1. monoclinic gallia, Be-Al pair (Be_Ga–Al_Ga), charge 0, spin 1/2, on the Ga site with 4 O at a mean 1.84 Å and the Ga site with 6 O at a mean 2.00 Å, about C1 symmetry, nucleus: Ga with 6 O at 1.92 to 2.08 Å, 2.08 Å from the atom with the most spin, the higher in isotropic coupling's size of 2 such: DD-PBE0 on HSE06 geometries (remark: the isotropic part lacks core polarization) ⁶⁹Ga isotropic hyperfine coupling -52.1 MHz, axial hyperfine coupling constant b of ⁶⁹Ga (with A∥ = a + 2b) -0.92 MHz
2. GaN (gallium(III) nitride), Be-Fe pair (Be_i–Fe_Ga), charge +1, spin 2, about Cs symmetry, nucleus: Ga with 4 N at 1.92 to 1.96 Å, 3.15 Å from the atom with the most spin, mean of 2 alike: r2SCAN on HSE06 geometries (remark: the isotropic part lacks core polarization; in a test radical the isotropic part was over 25% off the all-electron value) ⁶⁹Ga isotropic hyperfine coupling 12.9 MHz, axial hyperfine coupling constant b of ⁶⁹Ga (with A∥ = a + 2b) 1.27 MHz